| crystal | symmetry | system | theory | formation energy with Fermi level in mid gap [eV] |
|---|---|---|---|---|
| Zn<sub>2</sub>HgMgSe<sub>4</sub> | I-42m, No. 121 | Mn<sub>Mg</sub> defect, in the growth environment that most promotes this defect | r²SCAN+rVV10 with HSE06 band edges | 0.01 |